{"formula": "Si(111) whose top-layer Si atoms each carry one H", "case": "etch step (*Si)3SiH + HBr(g) → (*Si)3SiBr + H2(g) (HBr replacing H), surface unit cell of 1.15 nm²", "xc": "r²SCAN+rVV10", "zero-point correction to the activation barrier (from the adsorbed state) [eV]": -0.02, "zero-point correction to the transition-state energy (relative to the separated reactants) [eV]": 0.00, "zero-point correction to the adsorption energy before reaction [eV]": 0.02, "zero-point correction to the reaction energy (from the separated reactants to the separated products) [eV]": -0.07}
{"formula": "clean AlN(0001)-2×2 with Al adatoms", "case": "reaction H2O(g) → OH* + H* (dissociative adsorption; OH goes to the Al rest atom and H to the Al adatom) at an adatom and the nearest rest atom (bare Al and bare Al), 1.00 nm² cell", "xc": "r²SCAN+rVV10", "zero-point correction to the activation barrier (from the adsorbed state) [eV]": -0.15, "zero-point correction to the transition-state energy (relative to the separated reactants) [eV]": -0.07, "zero-point correction to the adsorption energy before reaction [eV]": 0.08, "zero-point correction to the reaction energy (from the separated reactants to the product) [eV]": 0.00}
{"formula": "amorphous Si3N4 with 4.3 NH2 and 4.3 NH per nm²", "case": "etch step (*N)3Si(NH2) + H2O(g) → (*N)3Si(OH) + NH3(g) (H2O replacing NH2), at the Si that starts bonded to N at 1.73, N at 1.73, N at 1.79 and N at 1.79 Å, whose 1.73 Å bond breaks, 1.16 nm² cell", "xc": "r²SCAN+rVV10", "remark": "one patch of a glass that a learned potential made; one site of one small amorphous model; the surface is metastable, as it has a lower form", "zero-point correction to the activation barrier (from the adsorbed state) [eV]": -0.09, "zero-point correction to the transition-state energy (relative to the separated reactants) [eV]": 0.02, "zero-point correction to the adsorption energy before reaction [eV]": 0.11}
{"formula": "Ge(110) surface with its remaining dangling bonds terminated by H", "case": "reaction H2S(g) → SH* + H* (dissociative adsorption) at two bonded surface atoms (bare Ge and bare Ge), surface cell area 1.36 nm²", "xc": "r²SCAN+rVV10", "zero-point correction to the activation barrier (from the adsorbed state) [eV]": -0.09, "zero-point correction to the transition-state energy (relative to the separated reactants) [eV]": -0.02, "zero-point correction to the adsorption energy before reaction [eV]": 0.07, "zero-point correction to the reaction energy (from the separated reactants to the product) [eV]": 0.05}
{"formula": "Si0.5Ge0.5(100)-(2×1), with one H on each dimer atom", "case": "etch step (*Ge)2(*SiH)GeF + HF(g) + H2O(g) → (*Ge)2GeF2 + *SiH2 + H2O(g) (HF breaking the Ge-Si dimer bond, with H2O as the proton's relay), 1.22 nm² cell", "xc": "r²SCAN+rVV10", "remark": "one random arrangement of the alloy", "zero-point correction to the activation barrier (from the adsorbed state) [eV]": -0.09, "zero-point correction to the transition-state energy (relative to the separated reactants) [eV]": 0.09, "zero-point correction to the co-adsorption energy of both molecules before reaction [eV]": 0.17, "zero-point correction to the reaction energy (from the separated reactants to the separated products) [eV]": 0.02}
{"formula": "TiN(111), with a full layer of NH in the places of the next N", "case": "etch step *Ti + *NH2 + HF(g) → *Ti-F + NH3(g) (HF turning NH2 into NH3; once the site has reacted with 1 HF), surface unit cell of 0.93 nm²", "xc": "r²SCAN+rVV10", "zero-point correction to the activation barrier (from the adsorbed state) [eV]": 0.00, "zero-point correction to the transition-state energy (relative to the separated reactants) [eV]": 0.08, "zero-point correction to the adsorption energy before reaction [eV]": 0.08, "zero-point correction to the reaction energy (from the separated reactants to the separated products) [eV]": 0.04}
{"formula": "amorphous SiO2 with 4.1 OH per nm²", "case": "etch step (*O)SiF3 + H2S(g) → *OH + SiF3(SH)(g) (H2S breaking the last Si-O back bond; once the site has reacted with 2 HF), at the Si that starts bonded to F at 1.56, F at 1.57, F at 1.57 and O at 1.60 Å, whose 1.60 Å bond breaks, 1.45 nm² cell", "xc": "r²SCAN+rVV10", "remark": "one patch of a glass that a learned potential made; one site of one small amorphous model; the surface is metastable, as it has a lower form", "zero-point correction to the activation barrier (from the adsorbed state) [eV]": -0.05, "zero-point correction to the transition-state energy (relative to the separated reactants) [eV]": 0.01, "zero-point correction to the adsorption energy before reaction [eV]": 0.06, "zero-point correction to the reaction energy (from the separated reactants to the separated products) [eV]": 0.09}
{"formula": "LaF3 surface with (0001) orientation", "case": "ligand transfer F* + AlCl(CH3)2 → CH3* + AlFCl(CH3), which hands CH3 to a top La atom (originally bonded to 9 F), surface unit cell of 1.33 nm²", "xc": "r²SCAN+rVV10", "zero-point correction to the activation barrier (from the adsorbed state) [eV]": -0.03, "zero-point correction to the transition-state energy (relative to the separated reactants) [eV]": 0.02, "zero-point correction to the adsorption energy before reaction [eV]": 0.06, "zero-point correction to the reaction energy (from the separated reactants to the separated products) [eV]": -0.02}
{"formula": "otherwise H-terminated Si(001)-(2×1)", "case": "reaction Ge2H6(g) → GeH3* + GeH3* (dissociative adsorption; GeH3 goes to the Si atom and GeH3 to the As atom) at the two atoms of one dimer (bare Si and bare As), surface cell area 2.36 nm²", "xc": "r²SCAN+rVV10", "zero-point correction to the activation barrier (from the adsorbed state) [eV]": -0.07, "zero-point correction to the transition-state energy (relative to the separated reactants) [eV]": -0.05, "zero-point correction to the adsorption energy before reaction [eV]": 0.02, "zero-point correction to the reaction energy (from the separated reactants to the product) [eV]": 0.02}
{"formula": "amorphous InGaZnO4 with 6.9 OH/nm²", "case": "reaction O-Mg(C5H5)* + H2O → O-Mg(OH)* + CpH (co-reactant's ligand exchange; following O-H* + MgCp2 → O-Mg(C5H5)* + CpH; the grafted Mg is bonded to one O and one OH of the surface), surface cell area 1.16 nm²", "xc": "r²SCAN+rVV10", "remark": "one patch of a glass that a learned potential made", "zero-point correction to the activation barrier (from the adsorbed state) [eV]": -0.13, "zero-point correction to the transition-state energy (relative to the separated reactants) [eV]": -0.02, "zero-point correction to the adsorption energy before reaction [eV]": 0.11, "zero-point correction to the reaction energy (from the separated reactants to the separated products) [eV]": 0.03}
{"formula": "clean GaP(001)-2×4 with mixed dimers", "case": "reaction SiH4(g) → SiH3* + H* (dissociative adsorption; SiH3 goes to the P atom and H to the Ga atom) at the two atoms of one dimer (bare Ga and bare P), 2.36 nm² cell", "xc": "r²SCAN+rVV10", "zero-point correction to the activation barrier (from the adsorbed state) [eV]": -0.03, "zero-point correction to the transition-state energy (relative to the separated reactants) [eV]": 0.01, "zero-point correction to the adsorption energy before reaction [eV]": 0.04, "zero-point correction to the reaction energy (from the separated reactants to the product) [eV]": 0.03}
{"formula": "Mo(110) + 3.6 Cl nm⁻² (terrace)", "case": "etch step *MoCl2 + *Cl → MoCl3(g) (the Mo is an adatom, and takes Cl from the terrace), surface unit cell of 1.12 nm²", "xc": "r²SCAN+rVV10", "remark": "other bonds change too", "zero-point correction to the activation barrier [eV]": -0.03}
{"formula": "unpassivated MgO(100) surface", "case": "reaction SiMe3(NMe2) → SiMe3* + NMe2* (dissociative adsorption), surface cell area 1.41 nm²", "xc": "r²SCAN+rVV10", "remark": "the saddle covers only part of the step", "zero-point correction to the activation barrier (from the adsorbed state) [eV]": -0.04, "zero-point correction to the transition-state energy (relative to the separated reactants) [eV]": -0.05}
{"formula": "clean copper (111) surface", "case": "reaction HfCl4 → HfCl3* + Cl* (dissociative adsorption), surface cell area 0.88 nm²", "xc": "r²SCAN+rVV10", "zero-point correction to the activation barrier (from the adsorbed state) [eV]": -0.01, "zero-point correction to the transition-state energy (relative to the separated reactants) [eV]": 0.00, "zero-point correction to the adsorption energy before reaction [eV]": 0.01, "zero-point correction to the reaction energy (from the separated reactants to the product) [eV]": 0.00}
{"formula": "fluorinated monoclinic HfO2(-111), with 18.3 F per nm²", "case": "ligand transfer F* + SiCl4 → Cl* + SiFCl3, which hands Cl to a top Hf atom (originally bonded to 5 F and 3 O; already with 2 Cl in place of as many F; already 2.8 Å from its original site), 1.31 nm² cell", "xc": "r²SCAN+rVV10", "remark": "the starting surface has a lower form; the surface is metastable, as it has a lower form", "zero-point correction to the activation barrier (from the adsorbed state) [eV]": 0.00, "zero-point correction to the transition-state energy (relative to the separated reactants) [eV]": 0.02, "zero-point correction to the adsorption energy before reaction [eV]": 0.02}
{"formula": "fluorinated (10-10)-oriented wurtzite ZnO, fluorine areal density 11.9×10¹⁴ cm⁻²", "case": "ligand transfer F* + SnCl4 → Cl* + SnFCl3, which hands Cl to a top Zn atom (originally bonded to 4 F and 1 O), surface unit cell of 1.34 nm²", "xc": "r²SCAN+rVV10", "remark": "the surface is metastable, as it has a lower form", "zero-point correction to the activation barrier (from the adsorbed state) [eV]": 0.00, "zero-point correction to the transition-state energy (relative to the separated reactants) [eV]": 0.02, "zero-point correction to the adsorption energy before reaction [eV]": 0.03, "zero-point correction to the reaction energy (from the separated reactants to the separated products) [eV]": 0.00}
{"formula": "fluorinated anatase TiO2(101), with 5.2 terminal F and 5.2 bridging F per nm²", "case": "etch step *TiF2 + HF(g) → *TiF2-F + H (on 1 F) (HF splitting its H-F bond), 1.16 nm² supercell", "xc": "r²SCAN+rVV10", "zero-point correction to the activation barrier (from the adsorbed state) [eV]": -0.04, "zero-point correction to the transition-state energy (relative to the separated reactants) [eV]": 0.02, "zero-point correction to the adsorption energy before reaction [eV]": 0.06}
{"formula": "InP(100)-(2×2), ending in P dimers with one H each", "case": "etch step *PH + HI(g) → I (on 1 P) + *PH-H (HI splitting its H-I bond), surface unit cell of 1.39 nm²", "xc": "r²SCAN+rVV10", "zero-point correction to the activation barrier (from the adsorbed state) [eV]": 0.04, "zero-point correction to the transition-state energy (relative to the separated reactants) [eV]": 0.06, "zero-point correction to the adsorption energy before reaction [eV]": 0.01, "zero-point correction to the reaction energy (from the separated reactants to the product) [eV]": 0.09}